{"formula": "Hf3Mo3C2N4", "sg": "P-3m1", "xc": "r²SCAN+rVV10+SOC", "DOS near EF (about ±0.4 eV) [states/eV per atom]": 0.420}
{"formula": "NbZrGe2Si8", "sg": "Amm2", "xc": "r²SCAN+SOC", "DOS near EF (about ±0.4 eV) [states/eV per atom]": 0.307}
{"formula": "Mn2RuPtAs2", "sg": "Pmn21", "xc": "r2SCAN meta-GGA", "DOS near EF (about ±0.4 eV) [states/eV per atom]": 0.447, "DOS spin polarization near EF [%]": -1.46, "maximum local spin moment [μB]": 3.687}
{"formula": "Ca3Cu2O4Cl2", "sg": "#139", "xc": "r2SCAN meta-GGA", "DOS near EF (about ±0.4 eV) [states/eV per atom]": 0.137}
{"formula": "Ir4Pd4GeSi7", "sg": "#6", "case": "applied [010]–[001] shear of +1.5%", "xc": "r2SCAN meta-GGA", "DOS near EF (about ±0.4 eV) [states/eV per atom]": 0.212, "strain-induced change in total energy [meV/atom]": 0.855, "shear stress σs [GPa]": 1.239}
{"formula": "B2 MnPd", "xc": "DFT (PBEsol)", "DOS near EF (about ±0.4 eV) [states/eV per atom]": 0.656}
{"formula": "V4SSe7", "sg": "#156", "xc": "DFT-LDA", "DOS near EF (about ±0.4 eV) [states/eV per atom]": 0.761, "DOS spin polarization near EF [%]": -3.27, "maximum local spin moment [μB]": 0.284}
{"formula": "HfZrNb2O8", "sg": "#3", "case": "in the unit cell of HfZrTi2O8", "xc": "DFT-LDA", "remark": "doubtful", "DOS near EF (about ±0.4 eV) [states/eV per atom]": 0.507}
{"formula": "WTa5Cr2N8", "sg": "Cm", "case": "on the lattice of WMo5Cr2N8", "xc": "DFT (PBEsol)", "DOS near EF (about ±0.4 eV) [states/eV per atom]": 0.414, "DOS spin polarization near EF [%]": -1.88, "maximum local spin moment [μB]": 0.332}
{"formula": "HfAg3", "sg": "#194", "xc": "vdW-DF-cx", "DOS near EF (about ±0.4 eV) [states/eV per atom]": 0.930}
{"formula": "MgZn2-type ScFe2", "xc": "DFT-LDA", "DOS near EF (about ±0.4 eV) [states/eV per atom]": 1.145, "DOS spin polarization near EF [%]": -5.22, "maximum local spin moment [μB]": 1.224}
{"formula": "Ni6MoSi6", "sg": "#191", "xc": "revPBE", "remark": "doubtful", "DOS near EF (about ±0.4 eV) [states/eV per atom]": 0.434}
{"formula": "GeC", "sg": "#6", "xc": "AM05", "DOS near EF (about ±0.4 eV) [states/eV per atom]": 0.219}
{"formula": "Co3Ni2Si10", "sg": "#12", "case": "+2% [001] uniaxial strain, lateral dimensions fixed", "xc": "DFT (PBE)", "DOS near EF (about ±0.4 eV) [states/eV per atom]": 0.244, "strain-induced change in total energy [meV/atom]": 4.922, "uniaxial stress (+ tensile, − compressive) [GPa]": 5.476}
{"formula": "Ti3Mo5N8", "sg": "Pmm2", "xc": "DFT (PBE)", "DOS near EF (about ±0.4 eV) [states/eV per atom]": 0.328}
{"formula": "W2MoN3", "sg": "R3", "xc": "DFT (PBEsol)", "DOS near EF (about ±0.4 eV) [states/eV per atom]": 0.659}
{"formula": "InGaBSb3", "sg": "#8", "case": "uniaxial strain ∥ [010]: +2%", "xc": "PBE+D3(BJ)", "DOS near EF (about ±0.4 eV) [states/eV per atom]": 0.109}
{"formula": "PbSi3Ge4", "sg": "P3m1", "xc": "DFT (PBEsol)", "DOS near EF (about ±0.4 eV) [states/eV per atom]": 0.162}
{"formula": "V3S4", "sg": "P63/m", "xc": "WC", "DOS near EF (about ±0.4 eV) [states/eV per atom]": 0.586}
{"formula": "Co2Cd2N", "sg": "#65", "xc": "DFT (PBE)", "remark": "not the ground state", "DOS near EF (about ±0.4 eV) [states/eV per atom]": 1.006, "maximum local spin moment [μB]": 0.713}
{"formula": "FePt2Ni", "sg": "Cmmm", "case": "+2% biaxial strain in the (001) plane", "xc": "DFT (PBEsol)", "DOS near EF (about ±0.4 eV) [states/eV per atom]": 1.206, "maximum local spin moment [μB]": 2.977, "half-trace of the in-plane stress tensor (compression negative) [GPa]": 8.196}
{"formula": "Pb5Ge11", "sg": "#156", "case": "+3% isotropic strain within the (0001) plane", "xc": "r2SCAN meta-GGA", "DOS near EF (about ±0.4 eV) [states/eV per atom]": 0.156, "half-trace of the in-plane stress tensor (compression negative) [GPa]": 2.893}
{"formula": "Hf3V2S2Se8", "sg": "#156", "case": "uniaxial strain ∥ [1-100]: +2.4%", "xc": "PBE+D3(BJ)", "DOS near EF (about ±0.4 eV) [states/eV per atom]": 0.403, "DOS spin polarization near EF [%]": 64.88, "maximum local spin moment [μB]": 1.281, "strain-induced change in total energy [meV/atom]": 3.676, "uniaxial stress (+ tensile, − compressive) [GPa]": 2.289}
{"formula": "La11Ni4In9", "sg": "#65", "case": "applied [001]–[010] shear of +2.25%", "xc": "vdW-DF-C09", "DOS near EF (about ±0.4 eV) [states/eV per atom]": 0.728}
{"formula": "ZrTi7N8", "sg": "#10", "case": "+3.6% [001] uniaxial strain, lateral dimensions fixed", "xc": "DFT (PBEsol)", "DOS near EF (about ±0.4 eV) [states/eV per atom]": 0.416, "strain-induced change in total energy [meV/atom]": 18.99, "uniaxial stress (+ tensile, − compressive) [GPa]": 17.34}
{"formula": "In4SbBi3", "sg": "#107", "xc": "DFT (PBE)", "DOS near EF (about ±0.4 eV) [states/eV per atom]": 0.346}
{"formula": "Ba2Zr2Pt3O8", "sg": "#139", "case": "in the unit cell of Ba2Zr2Ni3O8", "xc": "DFT (PBEsol)", "DOS near EF (about ±0.4 eV) [states/eV per atom]": 0.417}
{"formula": "MnBi", "sg": "#194", "case": "without spin polarization", "xc": "DFT (PBE)", "DOS near EF (about ±0.4 eV) [states/eV per atom]": 1.250, "energy difference ΔE with respect to the ferromagnetically initialised state [meV per Mn atom]": 683.1}
{"formula": "VN", "sg": "P63/mmc", "xc": "DFT (PBEsol)", "DOS near EF (about ±0.4 eV) [states/eV per atom]": 0.454}
{"formula": "ZrTa3Si2", "sg": "#26", "xc": "optB88-vdW", "DOS near EF (about ±0.4 eV) [states/eV per atom]": 0.601}
{"formula": "Ta5NbC3N3", "sg": "Imm2", "xc": "DFT (PBE)", "DOS near EF (about ±0.4 eV) [states/eV per atom]": 0.321}
{"formula": "RuNi3Si8", "sg": "Cmmm", "xc": "DFT (PBEsol)", "DOS near EF (about ±0.4 eV) [states/eV per atom]": 0.248}